When a (01-12)-oriented surface of hexagonal Sb₂Te is calculated with vdW-DF3-opt2, the surface energy is 0.5 J/m2. When the (101) surface of Ag4Ta7NbF48 (P1) is calculated with r2SCAN+D4, the surface energy is 0.2 J/m2. We ran r²SCAN on a (11-3)-oriented surface of ScNi₃Si₂ (C2/m) and found that its surface energy is 1.8 J/m2. We ran r2SCAN+rVV10 on a (100)-oriented surface of In₄As₃P (P-43m) and found that its surface energy is 0.9 J/m2. When a (010)-oriented surface of Y₄InTe₃ (Cmmm) is calculated with r2SCAN+rVV10, the surface energy is 0.7 J/m2. We ran r²SCAN on a (100)-oriented surface of DyCoSi₂ (Cmcm) (spin polarization neglected) and found that its surface energy is 1.8 J/m2. When a (100)-oriented surface of SrSiN₂ (P2₁/c) is calculated with r2SCAN+rVV10, the surface energy is 0.8 J/m2. We ran r²SCAN on a (112)-oriented surface of Pr₄Cu₃Bi₈ (P-4m2) and found that its surface energy is 0.7 J/m2.